DFT results

compound	symmetry	theory	real part ε1 of the complex permittivity for 633 nm light	optical dielectric constant (imaginary part, 633 nm)
intermetallic Mg5Ir2Cu	No. 55	r²SCAN	-8.2	15
Mg2Ni3As	P63/mmc	r²SCAN	-0.50	16
intermetallic MgNiAu2	No. 123	r²SCAN	-5.2	22
BaPtGe	Pnma	r²SCAN	-1.5	13
La8RhIr3Au3	R-3m	r²SCAN	-4.1	14
intermetallic YPd2Sn2	No. 139	r²SCAN	-2.6	8.8
ordered Mg0.5Zn1.5Pd	No. 12	r²SCAN	-13	11
intermetallic CrFeIr2	No. 123	r²SCAN	-0.02	48
Ba3AgZn2	P4/mmm	r²SCAN	-0.52	8.5
La3O2N	No. 70	r²SCAN	-3.1	0.79
BiPdF6 (bismuth palladium fluoride)	No. 225	r²SCAN	2.4	0.36
Mn2Pt5Cu	I4/mmm	r²SCAN	-2.0	29
intermetallic Cu3In	No. 139	r²SCAN	-8.7	6.6
intermetallic MgAu2In2	No. 59	r²SCAN	-11	18
intermetallic PdAu2Ga4	No. 12	r²SCAN	-11	25
intermetallic Ti2CrAg	No. 123	r²SCAN	-0.50	24